Simulation summary

With HSE06+D3(BJ), we obtain for monoclinic BiSbSe2Te [P21/m] (under 2 GPa pressure) a wavenumber of the lowest-lying optical phonon at the Brillouin zone centre (negative if imaginary) of 43.08 cm^-1.

Calculations on In2Se [R-3m] (on the lattice of In2S) with HSE yield a D(E) averaged from about 0.2 eV below to about 0.2 eV above EF of 0.265 states/eV per atom.

With HSE, we obtain for tetragonal CeMgSn [I4/mmm] (ε_biax = +1% in the (100) plane) a cell volume per atom of 28.5 Å³ per atom.

Calculations on triclinic ordered HgAs0.25P1.75 [P1] with GGA-PBEsol (remark: doubtful) yield a mh* (harmonic average over directions) of 0.442 m_e.